Formula & Case & Method & Remark & Result & observed \\
\hline
Co(0001) on Sn-ended CaSnO3(010) (orthorhombic perovskite structure) & - & r2SCAN+rVV10 & this method failed a lab check: a work of adhesion's change between two substrates & ideal work of separation 2.05 J/m^2; work of adhesion (limited to the metal's work of cohesion) 2.05 J/m^2; contact angle 101 ° & - \\
Im-3m Cr(100) on P63/mmc BN(0001) & - & r2SCAN+rVV10 & this method failed a lab check: work of separation & ideal work of separation 0.53 J/m^2 & - \\
ZrO$_2$ with a crystalline W$_3$Os metal gate & - & DFT (r2SCAN) & a learned potential made the glass; this method failed its lab check & metal gate effective work function 4.204 eV & - \\
Pt$_2$Si (101)/GeS (100) junction & - & r2SCAN+rVV10 & this method failed a lab check: work of separation & ideal work of separation 1.13 J/m^2 & - \\
Pd substituting for Ni at the NiSi$_{0.5}$Ge$_{0.5}$(010)/Si$_{0.5}$Ge$_{0.5}$(001) interface & 1.62×10¹⁴ per cm² & hybrid DFT (HSE06) & an idealized interface; the same calculation in r2SCAN failed its lab check & segregation energy E$_{seg}$ from the NiSi$_{0.5}$Ge$_{0.5}$ interior -0.26 eV; dopant-induced shift of the electron Schottky barrier -0.01 eV & - \\
PtTe$_2$ (0001)/MgB$_7$ (001) junction & - & r2SCAN+rVV10 & this method failed a lab check: work of separation & ideal work of separation 1.11 J/m^2 & - \\
I41/amd Mo2N(001) on F-43m TiCoSb(100) & - & r2SCAN+rVV10 with HSE06 band edges & this method failed a lab check: a barrier's change between two metals on one substrate & φ$_{Bn}$ 0.53 eV; φ$_{Bp}$ 0.87 eV & - \\
W (110)/ThO$_2$ (111) (fluorite structure) interface & - & r2SCAN+rVV10 & - & interfacial spacing d 1.43 Å & - \\
Al$_3$Sc (111)/MoSi-terminated Mo$_3$Si (001) (A15 structure) interface & - & r2SCAN+rVV10 & - & interfacial spacing d 2.16 Å & - \\
Au in contact with CdTe (001) & - & r2SCAN with HSE06 band edges & this method failed a lab check: a barrier's change between two contacts on one III–V crystal; this method failed a lab check: a barrier's change between two nitrides or other such compounds on Si or Ge & φ$_{Bn}$ 0.43 eV; φ$_{Bp}$ 0.82 eV & Au on CdTe: Schottky barrier for electrons = 0.71 eV (300 K), Schottky barrier for holes = 0.73 eV (p-type) \\
ErAs on c-BN(001) & - & r2SCAN with HSE06 band edges & this method failed its lab check; 4f levels left out & φ$_{Bn}$ 3.67 eV; φ$_{Bp}$ 2.12 eV & - \\
TiNiGa in contact with 3C-SiC (100) & - & DFT (r2SCAN) & - & specific interfacial energy 1.83 J/m^2 & - \\